Tersoff (force field) run on zinc-blende SiGe, -1% uniaxial strain along [001] finished: energy relative to the unstrained structure = 0.722 meV/atom, uniaxial stress (+ tensile, − compressive) = -1.081 GPa
PBEsol run on NaInO2 [R-3m], -0.8% uniaxial strain along [1-100] finished: energy relative to the unstrained structure = 0.445 meV/atom, uniaxial stress (+ tensile, − compressive) = -1.532 GPa
MACE-MPA-0 (machine-learned potential) run on BaIrPtO6 [P312], +0.5% biaxial strain in the (0001) plane finished: energy relative to the unstrained structure = 0.438 meV/atom, mean in-plane stress σ∥ (positive = tensile) = 0.879 GPa
PET-OMat-S (machine-learned potential) run on MgMnO2 [P21/m], +1.5% shear strain between [100] and [010] finished: energy relative to the unstrained structure = 0.533 meV/atom, σ_shear = 1.094 GPa
r2SCAN+D3(BJ) run on W2TiS5Te [Cm], +1% biaxial strain in the (001) plane finished: energy relative to the unstrained structure = 1.254 meV/atom, mean in-plane stress σ∥ (positive = tensile) = 1.083 GPa
EAM (force field) run on Cu7PtAu [Imm2], +1.6% biaxial strain in the (100) plane finished: energy relative to the unstrained structure = 3.008 meV/atom, mean in-plane stress σ∥ (positive = tensile) = 2.368 GPa
SevenNet-0+D3(BJ) (machine-learned potential) run on LuScCu2O2Se2 [P4mm], -4.5% uniaxial strain along [110], other dimensions held finished: energy relative to the unstrained structure = 20.00 meV/atom, uniaxial stress (+ tensile, − compressive) = -10.21 GPa
PET-OMat-S (machine-learned potential) run on Ag2HfS2Se [C2/m], +1% uniaxial strain along [010] finished: energy relative to the unstrained structure = 0.429 meV/atom, uniaxial stress (+ tensile, − compressive) = 0.566 GPa
PBEsol run on CuC2N3 [Pnma], +2% biaxial strain in the (001) plane, other dimensions held finished: energy relative to the unstrained structure = -0.121 meV/atom, mean in-plane stress σ∥ (positive = tensile) = 0.248 GPa
MACE-MPA-0 (machine-learned potential) run on Ni2Cu3 [Immm], +2% biaxial strain in the (100) plane finished: energy relative to the unstrained structure = 8.023 meV/atom, mean in-plane stress σ∥ (positive = tensile) = 5.449 GPa
SevenNet-l3i5 (machine-learned potential) run on PtPdNi2SiGe3 [Pm], -1.6% uniaxial strain along [001] finished: energy relative to the unstrained structure = 0.503 meV/atom, uniaxial stress (+ tensile, − compressive) = -0.668 GPa
r2SCAN+rVV10 run on Hf2Zr2SSe7 [P3m1], -1.5% biaxial strain in the (0001) plane finished: energy relative to the unstrained structure = 5.575 meV/atom, mean in-plane stress σ∥ (positive = tensile) = -2.360 GPa
rev-vdW-DF2 run on CdI2-type SiS2 [P-3m1], +2.25% shear strain between [0001] and [11-20] finished: energy relative to the unstrained structure = 0.312 meV/atom, σ_shear = 0.244 GPa
PET-MAD-S 1.6+D3(BJ) (machine-learned potential) run on delafossite LaCuO2 [R-3m], +3% biaxial strain in the (11-20) plane finished: energy relative to the unstrained structure = 18.03 meV/atom, mean in-plane stress σ∥ (positive = tensile) = 5.257 GPa
PBEsol run on Ga3AlPAs3 [Pmm2], +3% uniaxial strain along [100] finished: energy relative to the unstrained structure = 6.691 meV/atom, uniaxial stress (+ tensile, − compressive) = 3.260 GPa
PET-MAD-S 1.6 (machine-learned potential) run on Cs4CdSc2Cl12 [R-3m], +2.25% shear strain between [11-20] and [1-100] finished: energy relative to the unstrained structure = 0.644 meV/atom, σ_shear = 0.301 GPa